Calculated properties

Within HSE06-D3(BJ)//r2SCAN+rVV10, the reaction Ru(tmm)(CO)3 → Ru(tmm)(CO)2* + CO (Ru(tmm)(CO)3 = tricarbonyl(trimethylenemethane)ruthenium) at a full inhibitor layer of aniline (bound by aniline → aniline*; 3.3 per nm²) on amorphous HfO2 with 6.7 F per nm² (1.19 nm² cell) (remark: not checked against measurements; one patch of a glass that a learned potential made; the slab has a lower form) is found to have a reaction energy (from the separated reactants to the adsorbed products) of 1.31 eV and a reaction energy (from the separated reactants to the separated products) of 1.47 eV.